DFT results

| compound | symmetry | system | functional | remark | theoretical Eg [eV] | expt. |
|---|---|---|---|---|---|---|
| Sr2Ni2As2N | C2/m | +2% uniaxial strain along [001] | hybrid DFT (HSE06) | - | 0.0 | - |
| AgSrSb | P-6m2 | - | HSEsol | - | 0.2 | - |
| NbTiLaO6 | P-31c | - | hybrid DFT (HSE06) | - | 5.1 | - |
| SnPb3S4 | C2/c | -0.5% [001] uniaxial strain | DFT (PBEsol) | - | 0.0 | - |
| K2TeO2F4 | I4/m | fixed Rb2TeO2F4 cell | DD-r2SCANH | - | 8.7 | - |
| LiNaFr2Se2 | P-4m2 | fixed Fr2NaLiTe2 cell | hybrid DFT (HSE06) | - | 2.2 | - |
| Zn2Cd6Se5Te3 | P3m1 | - | r2SCAN0 | - | 1.8 | - |
| TiSiO4 | F-43m | - | hybrid DFT (HSE06) | - | 5.9 | - |
| Zn3Hg2STe4 | R3m | - | hybrid DFT (HSE06) | - | 0.6 | - |
| F | Cmce | at 6 GPa | HSE06+D3 | - | 6.2 | - |
| SiSeS | P-4m2 | - | HSE06+D3(BJ) | - | 1.3 | - |
| GaInBa2O5 | Cm | - | CAM-B3LYP | - | 6.6 | - |
| Co2PtNi2Al5 | P4mm | - | hybrid DFT (HSE06) | - | 0.0 | - |
| GdCN2F | Cmcm | - | hybrid DFT (HSE06) | - | 3.9 | - |
| Cr3Ta5 | P4/mmm | - | HISS | - | 0.0 | - |
| Ru3Co2 | I4/mmm | +1.2% uniaxial strain along [001] | hybrid DFT (HSE06) | - | 0.0 | - |
| BiIn2Cu | R3m | biaxially strained by +1.2% in the (0001) plane | hybrid DFT (HSE06) | - | 0.0 | - |
| rock-salt indium(II) selenide | - | at 1.5 GPa | rSCAN | - | 0.0 | InSe (rhombohedral, R3m) at ambient pressure: band gap 1.32 eV (indirect) |
| NbTl2O3F | I4mm | -1.5% [100] uniaxial strain | LAK | - | 2.3 | - |
| MnK2GeF6 | R-3 | biaxially strained by -2% in the (0001) plane | hybrid DFT (HSE06) | - | 4.2 | - |
| Al3InSbAs3 | P3m1 | (0001)-plane biaxial strain: +2%, cell clamped out of plane | DFT (r2SCAN) | - | 0.8 | - |
| RbCuMnTe2 | I-4m2 | +1.2% uniaxial strain along [001] | mBJ | - | 0.9 | - |
| TiHfLaKO6 | F-43m | - | r2SCANh | - | 3.7 | - |
| Sn4Pb2STe5 | P3m1 | +3% uniaxial strain along [11-20] | PBE0 | doubtful: the cells may differ in a second way, such as a distortion that only some of them made, so their differences needn't come from the stated change | 1.0 | - |